Task: estimate the r²SCAN result for Tl2AgGaF6 (space group #12).
Answer: E_f -2.2 eV per atom

Task: estimate the r2SCAN with independent particles and HSE06's gap, where absorption reaches 1 per μm result for ilmenite-type CuVO3 (space group #148) (gap: HSE06, wavelength: 589, thickness: 500) (remark: by direct transitions alone, 0.03 eV above the indirect gap).
Answer: optical absorption edge taken at α = 1 μm⁻¹ 1.49 eV

Q: What does r2SCAN+rVV10 give for GaOCl (gallium oxide chloride) (space group #29)?
A: The density is 3.44 g/cm3, the decomposition energy (negative if stable) is 0 meV atom⁻¹ and the cohesive energy (E_coh) is 4.20 eV per atom.

Task: estimate the r2SCAN+rVV10 result for Rh2AsSe3 (space group #4).
Answer: G 72 GPa and tensile modulus 184 GPa